Computed values

Al3BC [No. 62] was studied in G0W0 from r2SCAN, where its computed minimum direct band gap (G0W0+SOC) equals 1.41 eV and its computed difference between the direct and fundamental band gaps (G0W0+SOC) equals 0.30 eV.

Within r2SCAN+rVV10, IrSnGaPdTe2 [No. 14] is found to have a magnetic moment of 0.0 μB per atom.

Mg8TaO31S7F [No. 8] was studied in r2SCAN0, where its V/N equals 11 A^3/atom.

Within vdW-DF-cx, HfSeS [No. 160] is found to have a V/N of 24 A^3/atom.

the Ru8B3(10-10) surface [No. 194] was studied in r2SCAN, where its E_surf equals 2.8 J/m².

Within optB88-vdW, Bi11Ni6Co2Zr2Er9 [No. 5] is found to have a V/N of 24 A^3/atom.

SnGaNaP2 [No. 160] was studied in r2SCAN+rVV10, where its crystallographic density D_x equals 3.90 g cm⁻³, its signed distance to the hull of all other phases (positive above) equals 40 meV/atom and its cohesive energy (E_coh) equals 3.35 eV per atom.

the Al13Li12O26(001) surface [No. 2] was studied in r2SCAN, where its E_surf equals 1.4 J/m².

Within r2SCAN, AuPd2As6 [No. 29] is found to have a shear modulus of 54 GPa and a modulus of elasticity of 141 GPa.

Within PBEsol, Bi2NiSrBa4 [No. 55] is found to have a formation energy per atom of -0.6 eV per atom.

WZn3Mg5Si3O17 [No. 1] was studied in r2SCAN, where its magnetic moment equals 0.0 μB per atom.

Within HSE06, Zn3Sb4O6F6 [No. 217] is found to have a magnetic moment of 0.0 μB per atom.